DFT results

r²SCAN gives vacancy-mediated migration of Be in NTa (P-6m2, hexagonal) (substitutional on the Ta site, paired with V_Ta) (remark: this method missed its lab check; a structure wasn't relaxed in its final electronic state) a Q at fixed vacancy concentration of 1.60 eV. DD-PBE0 on HSE06 geometries gives Sb on N's site in wurtzite AlN (P63mc) (charge +3, spin 3/2, about C3v symmetry, nucleus: Al with 3 N at 1.82 to 1.83 Å and 1 Sb at 2.55 Å, 2.55 Å from the atom with the most spin, mean of 3 alike) (remark: the ground state is unsure) a ²⁷Al quadrupolar coupling constant of 22.4 MHz and a site spin magnetisation (Voronoi-cell integration) of 0.120 electrons. HSE gives La on Hf's site next to Ti on Hf's site in HfSiO4 (I41/amd) (charge +1, spin 1, about C1 symmetry) an integrated spin density summed over all Hf sites of -0.04 electrons, an integrated spin density summed over all La sites of 0.01 electrons, an integrated spin density summed over all O sites of 2.06 electrons, an integrated spin density summed over all Si sites of -0.02 electrons and an integrated spin density summed over all Ti sites of -0.01 electrons. GGA-PBEsol predicts that the vacancy–C complex (V_{O}–C_{O}) in theta-Al2O3 (C2/m, monoclinic) (most stable configuration on the diffusion path) (remark: a rival form or path lies close; not checked against measurements) has a lowest eigenvalue of the elastic dipole tensor in charge state -2, with the Fermi level at the VBM (positive for lattice expansion) of 6.1 eV, a middle of the three eigenvalues of the elastic dipole P, charge state q = -2, Fermi level pinned at the VBM, P > 0 for expansion of 7.9 eV and a largest elastic dipole eigenvalue at charge -2, Fermi energy at the valence-band maximum (positive if the lattice expands) of 14.4 eV. ωB97X-D3(BJ) gives the gas-phase protolysis TaH3Cp2 + HI → TaH2Cp2I + H2 a Ta–I internuclear separation for the new bond in the first-listed product of 2.84 angstrom, a MBO(Ta–I) for the new bond in the first product of 0.88, a Hirshfeld charge q(Ta) in the first product of 0.31 e, a second-product H–H separation for the newly formed bond of 0.76 angstrom and a second-product Mayer bond order for the new H-H bond of 1.00. PBEsol on HSE06 geometries predicts that the Li–Zr complex (Li_{i}–Zr_{Si}) in quartz (O2Si) (P3221, trigonal) (charge 0, spin 1/2, about C2 symmetry, nucleus: Li with 4 O at 1.82 to 2.00 Å and 1 Si at 2.59 Å, part of the defect, 2.91 Å from the atom with the most spin) has a contact hyperfine coupling to the lithium-7 nucleus of 13.1 MHz, a dipolar HFCC A_dip of ⁷Li (A∥ = A_iso + 2A_dip) of 0.69 MHz, a C_Q(⁷Li) of -0.15 MHz and a site spin magnetisation (Voronoi-cell integration) of 0.009 electrons. GGA-PBEsol predicts that the band of the umbrella of CH3 bonded to C (mixed with the antisymmetric deformation of CH3 bonded to C; one mode per cell) at the reacting site before the step Et* + H* → C2H6 (earlier: C2H6 dissociates at a bond to H) on bare Rh(111) (1.0 nm² cell) (remark: not checked against measurements) has a per-cell infrared absorption intensity for light polarized normal to the surface of 3.8 km/mol. r²SCAN+rVV10//rev-vdW-DF2 predicts that solid Cr(C6H7N)(CO)3 (C6H7N has SMILES Nc1ccccc1) (molecular solid crystallizing in P-1, primitive cell containing 2 formula units) (remark: the same calculation in rev-vdW-DF2 missed its lab check on differences between like compounds; melting and decomposition are ignored) has a decadic logarithm of the saturation pressure p_sat in Pa at 25 °C of -6.2, a decadic logarithm of the saturation pressure p_sat in Pa at 125 °C of -0.6, a decadic logarithm of the saturation pressure p_sat in Pa at 175 °C of 1.2, a decadic logarithm of the saturation pressure p_sat in Pa at 225 °C of 2.7 and a temperature giving 1 Torr saturation vapor pressure over the solid of 478 K.